Simulation summary

Cu [Fm-3m], cleavage through a sheet of S on Cu sites in the (100) plane, 3.92 S per nm² or 1 per 4 primitive cells of the plane, neutral cell, cut between atomic planes 1.79 Å apart
functional: PBEsol on rescaled r²SCAN geometries
remark: the same calculation in r2SCAN missed its lab check
change in relaxed work of separation per S atom (bulk-to-surface segregation energy, negative if embrittling): -1.31 eV
change in relaxed work of separation ΔW<sub>sep</sub>/W<sub>sep</sub>,0 relative to the pure crystal: -22.6 %

cubic CoSi<sub>2</sub> [Fm-3m], (111) cleavage through a layer of substitutional S on Si sites, CaF2-type structure, S areal density 2.05 nm⁻² or 1 per 4 in-plane primitive cells, neutral supercell, cut between layers spaced 1.53 Å, Si outermost on both faces
functional: r2SCAN meta-GGA
remark: not checked against measurements
change in relaxed work of separation per S atom (bulk-to-surface segregation energy, negative if embrittling): -1.87 eV
change in relaxed work of separation ΔW<sub>sep</sub>/W<sub>sep</sub>,0 relative to the pure crystal: -18.3 %
ideal work of separation to form two relaxed surfaces: 2.74 J m⁻²